Calculated properties

Task: estimate the BEEF-vdW on rev-vdW-DF2 geometries result for an ordered monolayer of the phosphonic acid C12H11O3P (R-PO(OH)2 → RPO3H* + ½ H2, R = biphenyl-4-yl) on bare Cu(111) substrate (Γ = 3.64 molecules nm⁻², 1/cell) (remark: this kind of calculation missed its lab check; such changes were mostly too negative).
Answer: coating-induced work function change -0.85 eV